Calculated properties

When the (100) surface of ordered Zr0.5Ti0.5O2 (space group Pmma, orthorhombic) (thickness t = 3.9 Å) is calculated with DFT-PBEsol, the E_vac − E_VBM is 7.13 eV.